- CoPd$_{3}$ in C2/m: MACE-MPA-0 (machine-learned potential) volume 14.5 Å³ per atom
- ordered AgAlSe$_{0.5}$S$_{1.5}$ in C2: HSE06 hybrid DFT volume 22.1 Å³ per atom
- Mo$_{4}$CrW$_{3}$Mn$_{4}$Al$_{4}$ in P$\bar{4}$3m: r2SCAN meta-GGA (remark: not the ground state; doubtful) volume 14.9 Å³ per atom
- LiCu$_{2}$TaSe$_{4}$ in P$\bar{4}$2m: SevenNet-0 (machine-learned potential) volume 25.7 Å³ per atom
- HfZrTaTe$_{2}$Se$_{4}$ in Cm: rVV10 volume 27.0 Å³ per atom
- SrPdNiAl$_{5}$ in Imm2: r2SCAN meta-GGA volume 18.1 Å³ per atom
- Fe3Pt2Ni in P4/mmm: r2SCAN meta-GGA volume 13.1 Å³ per atom
- ordered Zn$_{0.25}$Hg$_{0.75}$S$_{0.5}$Te$_{0.25}$Se$_{0.25}$ in Imm2: N12 volume 27.2 Å³ per atom
- Zr$_{2}$SO$_{3}$I$_{4}$ in P1: rev-vdW-DF2 (remark: doubtful: it relaxed to a cell whose proportions differ from the given one's by over 8%) volume 27.4 Å³ per atom
- BaSnS$_{3}$ in Pm$\bar{3}$m: AM05 volume 25.9 Å³ per atom
- Sr$_{4}$Mg$_{3}$Al in P4/mmm: SevenNet-0 (machine-learned potential) volume 35.3 Å³ per atom
- ordered Cs$_{0.75}$Rb$_{0.25}$BrF in Amm2: PET-MAD-S 1.6 (machine-learned potential) volume 30.1 Å³ per atom
- LiAg$_{3}$Cl$_{4}$ in I$\bar{4}$2m: HSE06 hybrid DFT volume 25.7 Å³ per atom
- Sc$_{4}$Ni$_{3}$PtPd$_{4}$Zn$_{2}$Cd$_{2}$ in Fmm2: DFT (PBEsol) volume 15.3 Å³ per atom
- MgZnSSe in P63mc: DFT (PBEsol) volume 22.5 Å³ per atom
- IrPtCo$_{6}$Ni$_{2}$ in Pm: HSE06 hybrid DFT volume 12.7 Å³ per atom